According to r2SCAN meta-GGA, Zr6Mn7 (C2/m) (remark: the magnetic order is undecided) has a magnetic moment of 0.53 μB per atom.
According to r²SCAN+rVV10, PrIr2Zn4 (P42/mnm) (remark: 4f moments left out) has a magnetic moment of 0.00 μB per atom.
At the r²SCAN+rVV10 level, Sc5Te6 (C2/m) shows a magnetic moment of 0.00 μB per atom.
At the r2SCAN meta-GGA level, Ta24W7Mn (Fmmm) shows a magnetic moment of 0.00 μB per atom.
According to r2SCAN meta-GGA, Sr2Ag2Al (Fdd2) has a magnetic moment of 0.00 μB per atom.
At the r2SCAN meta-GGA level, ZrCoSi (Imm2) shows a magnetic moment of 0.00 μB per atom.
At the r2SCAN meta-GGA level, Zr9SnO20 (C2/m) shows a magnetic moment of 0.00 μB per atom.
At the HSE06+D3 level, CaPbI4 (C2/m) shows a magnetic moment of 0.00 μB per atom.
At the r2SCAN meta-GGA level, Ta6Nb3Ru (P21/m) shows a magnetic moment of 0.00 μB per atom.
At the r2SCAN meta-GGA level, Y3Mg2Pd3 (P63/mcm) shows a magnetic moment of 0.00 μB per atom.
At the r²SCAN+rVV10 level, LiSrIn4 (Cmcm) shows a magnetic moment of 0.00 μB per atom.
According to r2SCAN meta-GGA, Sc5O6 (C2/m) has a magnetic moment of 0.00 μB per atom.
According to r2SCAN meta-GGA, BaNi2Cd (Pmma) (remark: the magnetic order is undecided) has a magnetic moment of 0.09 μB per atom.
According to r2SCAN meta-GGA, Ra2HoBiO6 (Fm-3m) (remark: 4f moments left out) has a magnetic moment of 0.00 μB per atom.
At the r²SCAN+rVV10 level, Hf2NbIn (Cmcm) shows a magnetic moment of 0.00 μB per atom.
At the r²SCAN+rVV10 level, Sc2RuGeSi (C2/m) shows a magnetic moment of 0.00 μB per atom.